Simulation summary

LDA predicts that rhombohedral ordered AlP₀.₇₅As₀.₂₅ (space group No. 160) (remark: doubtful: it includes the strain energy of another functional's geometry) has an enthalpy of formation of -0.6 eV atom⁻¹.
PET-MAD-S 1.6 (machine-learned potential) gives GeSb2STe3 (space group R3m) (remark: doubtful: it includes the strain energy of another functional's geometry) an enthalpy of formation of -0.1 eV atom⁻¹.
PBE predicts that monoclinic In₂AlGaP₄ (space group No. 8) has an enthalpy of formation of -0.4 eV atom⁻¹.
r2SCAN gives SnSi (space group Imm2) an enthalpy of formation of 0.2 eV atom⁻¹.